Crystal & System & Theory & Remark & Result \\
\hline
the reaction HCl* + O* → OH* + Cl* on Ir(111) & - & harmonic transition-state theory on r2SCAN+rVV10//rev-vdW-DF2 & the same calculation in rev-vdW-DF2 missed its lab check on barriers & log10 of the site-normalized forward rate constant in s⁻¹ at unit coverages, 200 °C 11.0; log10 of the site-normalized forward rate constant in s⁻¹ at unit coverages, 300 °C 11.1; log10 of the site-normalized forward rate constant in s⁻¹ at unit coverages, 400 °C 11.1; log10 of the reverse rate coefficient in s⁻¹ per surface site at 300 °C, for unit coverages of the reacting species 4.1 \\
reaction MoCpN* → Mo(Cp)* + N* on Mo(111) & - & harmonic transition-state theory on RPBE//rev-vdW-DF2 & - & log10(k_f/s⁻¹) at 200 °C 5.0; log10(k_f/s⁻¹) at 300 °C 6.4; log10(k_f/s⁻¹) at 400 °C 7.3; log10 of the reverse rate coefficient in s⁻¹ per surface site at 300 °C, for unit coverages of the reacting species 2.7 \\
the reaction SiH3SiHSiH3* → SiH3SiH* + SiH3* on Mo/Si-terminated tetragonal MoSi2(110) & - & harmonic transition-state theory on RPBE//rev-vdW-DF2 & an adsorbate has partly split & log10(k_f/s⁻¹) at 200 °C 7.5; log10(k_f/s⁻¹) at 300 °C 8.5; log10(k_f/s⁻¹) at 400 °C 9.2 \\
*RuO(CH2CHCHCH2) → *Ru(CH2CHCHCH2) + *O over Ru(0001) & - & harmonic transition-state theory on r2SCAN+rVV10//rev-vdW-DF2 & the same calculation in rev-vdW-DF2 missed its lab check on barriers & log10(k_f/s⁻¹) at 200 °C 9.9; log10(k_f/s⁻¹) at 300 °C 10.4; log10(k_f/s⁻¹) at 400 °C 10.8; log10 of the reverse rate coefficient in s⁻¹ per surface site at 300 °C, for unit coverages of the reacting species 7.7 \\
Ti(NH)Br2* dissociation to TiNBr2* + H* on the TiN(100) surface exposing both N and Ti & - & harmonic transition-state theory on RPBE//rev-vdW-DF2 & - & log10(k_f/s⁻¹) at 200 °C -0.6; log10(k_f/s⁻¹) at 300 °C 1.7; log10(k_f/s⁻¹) at 400 °C 3.3; log10 of the reverse rate coefficient in s⁻¹ per surface site at 300 °C, for unit coverages of the reacting species 7.3 \\
CH3C(CH2)NH2* dissociation to CH2C(CH2)NH2* and H* on the Mo/N termination of β-Mo2N(001) & - & harmonic transition-state theory on RPBE//rev-vdW-DF2 & - & log10(k_f/s⁻¹) at 200 °C 7.4; log10(k_f/s⁻¹) at 300 °C 8.4; log10(k_f/s⁻¹) at 400 °C 9.1; base-10 logarithm of the reactive sticking coefficient at 300 °C -3.8 \\
reaction Ru(dmbd)(CO)2* → Ru(dmbd)(CO)* + CO* on Al-terminated RuAl(100) & dmbd: 2,3-dimethylbutadiene & harmonic transition-state theory on rev-vdW-DF2 & this method missed its lab check on barriers & log10(k_f/s⁻¹) at 200 °C 6.3; log10(k_f/s⁻¹) at 300 °C 7.2; log10(k_f/s⁻¹) at 400 °C 7.8; log10 of the reverse rate coefficient in s⁻¹ per surface site at 300 °C, for unit coverages of the reacting species 5.7 \\
CNH2(a) → CNH(a) + H(a) on the Si-terminated (111) face of NiSi2 & - & harmonic transition-state theory on rev-vdW-DF2 & this method missed its lab check on barriers & log10(k_f/s⁻¹) at 200 °C 5.7; log10(k_f/s⁻¹) at 300 °C 6.9; log10(k_f/s⁻¹) at 400 °C 7.8; log10 of the reverse rate coefficient in s⁻¹ per surface site at 300 °C, for unit coverages of the reacting species 4.7 \\
loss of one Br atom from adsorbed WBr2 to the surface, forming WBr* and Br*, on Si-terminated WSi2(112) in the tetragonal phase & - & harmonic transition-state theory on r2SCAN+rVV10//rev-vdW-DF2 & the same calculation in rev-vdW-DF2 missed its lab check on barriers & log10(k_f/s⁻¹) at 200 °C 7.1; log10(k_f/s⁻¹) at 300 °C 8.0; log10(k_f/s⁻¹) at 400 °C 8.7; log10 of the reverse rate coefficient in s⁻¹ per surface site at 300 °C, for unit coverages of the reacting species 5.2 \\
reaction cyclo[CH(SiCl2)CHCHCHCH]* → cyclo[CH(SiCl)CHCHCHCH]* + Cl* on Si-terminated ZrSi2(021) (axes c < a < b) & - & harmonic transition-state theory on r2SCAN+rVV10//rev-vdW-DF2 & the same calculation in rev-vdW-DF2 missed its lab check on barriers & log10(k_f/s⁻¹) at 200 °C 3.3; log10(k_f/s⁻¹) at 300 °C 5.2; log10(k_f/s⁻¹) at 400 °C 6.5; log10 of the reverse rate coefficient in s⁻¹ per surface site at 300 °C, for unit coverages of the reacting species -0.1 \\
surface reaction SiClF2_ads → SiClF_ads + F_ads on C54-type TiSi2(131) terminated by both Si and Ti atoms (axis convention a < b < c) & - & harmonic transition-state theory on optB88-vdW//rev-vdW-DF2 & the same calculation in rev-vdW-DF2 missed its lab check on barriers & log10(k_f/s⁻¹) at 200 °C 7.9; log10(k_f/s⁻¹) at 300 °C 8.7; log10(k_f/s⁻¹) at 400 °C 9.3; log10 of the reverse rate coefficient in s⁻¹ per surface site at 300 °C, for unit coverages of the reacting species 4.2 \\
the reaction CH2NH2* → CHNH2* + H* on Co/Si-terminated CoSi2(110) & - & harmonic transition-state theory on rev-vdW-DF2 & this method missed its lab check on barriers & log10(k_f/s⁻¹) at 200 °C 2.8; log10(k_f/s⁻¹) at 300 °C 4.6; log10(k_f/s⁻¹) at 400 °C 5.9; log10 of the reverse rate coefficient in s⁻¹ per surface site at 300 °C, for unit coverages of the reacting species 6.5 \\
the reaction NHNH* → 2 NH* on Rh(211) & - & harmonic transition-state theory on optB88-vdW//rev-vdW-DF2 & the same calculation in rev-vdW-DF2 missed its lab check on barriers & log10(k_f/s⁻¹) at 200 °C 6.0; log10(k_f/s⁻¹) at 300 °C 7.3; log10(k_f/s⁻¹) at 400 °C 8.2; log10 of the reverse rate coefficient in s⁻¹ per surface site at 300 °C, for unit coverages of the reacting species -3.2; base-10 logarithm of the reactive sticking coefficient at 300 °C 0.0 \\
HN(CH3)2* dissociation to N(CH3)2* + H* on the IrAl(110) surface exposing both Al and Ir & - & harmonic transition-state theory on optB88-vdW//rev-vdW-DF2 & the same calculation in rev-vdW-DF2 missed its lab check on barriers & log10(k_f/s⁻¹) at 200 °C 4.9; log10(k_f/s⁻¹) at 300 °C 6.3; log10(k_f/s⁻¹) at 400 °C 7.3; log10 of the reverse rate coefficient in s⁻¹ per surface site at 300 °C, for unit coverages of the reacting species 6.3; base-10 logarithm of the reactive sticking coefficient at 300 °C -0.4 \\
the reaction SiI* → I* + Si* on Ni-terminated δ-Ni2Si(100) (axes b < a < c) & - & harmonic transition-state theory on RPBE//rev-vdW-DF2 & a bond is so stretched that an adsorbate may be little more than its pieces & log10(k_f/s⁻¹) at 200 °C 10.3; log10(k_f/s⁻¹) at 300 °C 10.6; log10(k_f/s⁻¹) at 400 °C 10.9 \\
AlH3Br(a) → AlH2Br(a) + H(a) on the Al-terminated (110) face of Al3Ti & - & harmonic transition-state theory on r2SCAN+rVV10//rev-vdW-DF2 & the same calculation in rev-vdW-DF2 missed its lab check on barriers & log10(k_f/s⁻¹) at 200 °C 12.2; log10(k_f/s⁻¹) at 300 °C 12.4; log10(k_f/s⁻¹) at 400 °C 12.6; log10 of the reverse rate coefficient in s⁻¹ per surface site at 300 °C, for unit coverages of the reacting species 11.7 \\
reaction chain-C6* → CCCCC* + C* on Ni/Si-terminated NiSi(111) & chain-C6: a chain of bare carbon atoms & harmonic transition-state theory on RPBE//rev-vdW-DF2 & the surface itself rearranges & log10(k_f/s⁻¹) at 200 °C -0.7; log10(k_f/s⁻¹) at 300 °C 2.0; log10(k_f/s⁻¹) at 400 °C 3.9; log10 of the reverse rate coefficient in s⁻¹ per surface site at 300 °C, for unit coverages of the reacting species 0.7 \\
Al(CH3CH(CH2)CH3)F(ad) → AlF(ad) + CH3CH(CH2)CH3(ad) (γ-TiAl(110) slab, Al termination) & - & harmonic transition-state theory on optB88-vdW//rev-vdW-DF2 & the same calculation in rev-vdW-DF2 missed its lab check on barriers & log10(k_f/s⁻¹) at 200 °C 6.9; log10(k_f/s⁻¹) at 300 °C 7.9; log10(k_f/s⁻¹) at 400 °C 8.6; log10 of the reverse rate coefficient in s⁻¹ per surface site at 300 °C, for unit coverages of the reacting species 12.1 \\
*CH3C(N)CHO → *CH3C(CH)N + *O over Cu(111) & - & harmonic transition-state theory on r2SCAN+rVV10//rev-vdW-DF2 & the same calculation in rev-vdW-DF2 missed its lab check on barriers & log10(k_f/s⁻¹) at 200 °C -7.3; log10(k_f/s⁻¹) at 300 °C -3.8; log10(k_f/s⁻¹) at 400 °C -1.3; log10 of the reverse rate coefficient in s⁻¹ per surface site at 300 °C, for unit coverages of the reacting species 1.9 \\
CH3C* + O* -> CH2C* + OH* on Ni (111) & - & harmonic transition-state theory on optB88-vdW//rev-vdW-DF2 & the same calculation in rev-vdW-DF2 missed its lab check on barriers & log10 of the site-normalized forward rate constant in s⁻¹ at unit coverages, 200 °C -0.3; log10 of the site-normalized forward rate constant in s⁻¹ at unit coverages, 300 °C 2.0; log10 of the site-normalized forward rate constant in s⁻¹ at unit coverages, 400 °C 3.6; log10 of the reverse rate coefficient in s⁻¹ per surface site at 300 °C, for unit coverages of the reacting species 6.2 \\
CH3NH(a) → CH3N(a) + H(a) on the Al-terminated (110) face of Al3Ta & - & harmonic transition-state theory on RPBE//rev-vdW-DF2 & - & log10(k_f/s⁻¹) at 200 °C 0.5; log10(k_f/s⁻¹) at 300 °C 2.8; log10(k_f/s⁻¹) at 400 °C 4.5; log10 of the reverse rate coefficient in s⁻¹ per surface site at 300 °C, for unit coverages of the reacting species 7.0 \\
the reaction CH3CH2CH* → CH3CH2C* + H* on Al/Sc-terminated Al3Sc(111) & - & harmonic transition-state theory on optB88-vdW//rev-vdW-DF2 & the same calculation in rev-vdW-DF2 missed its lab check on barriers & log10(k_f/s⁻¹) at 200 °C 1.4; log10(k_f/s⁻¹) at 300 °C 3.6; log10(k_f/s⁻¹) at 400 °C 5.1; log10 of the reverse rate coefficient in s⁻¹ per surface site at 300 °C, for unit coverages of the reacting species 6.8 \\
reaction Al(CH3CH(CH2)CH3)I2* → Al(CH3CH(CH2)CH3)I* + I* on Al-terminated θ-CuAl2(001) & - & harmonic transition-state theory on rev-vdW-DF2 & this method missed its lab check on barriers & log10(k_f/s⁻¹) at 200 °C 11.0; log10(k_f/s⁻¹) at 300 °C 11.4; log10(k_f/s⁻¹) at 400 °C 11.6; log10 of the reverse rate coefficient in s⁻¹ per surface site at 300 °C, for unit coverages of the reacting species 12.0; base-10 logarithm of the reactive sticking coefficient at 300 °C 0.0 \\
C2H5* dissociation to C2H4* + H* on the Ti5Si3(0001) surface exposing both Si and Ti & - & harmonic transition-state theory on RPBE//rev-vdW-DF2 & its magnetic state may differ from rev-vdW-DF2's; the program warned about an electronic state; the barrier may be too low, as DFT didn't follow the whole path & log10(k_f/s⁻¹) at 200 °C 4.8; log10(k_f/s⁻¹) at 300 °C 6.2; log10(k_f/s⁻¹) at 400 °C 7.2; log10 of the reverse rate coefficient in s⁻¹ per surface site at 300 °C, for unit coverages of the reacting species 0.2 \\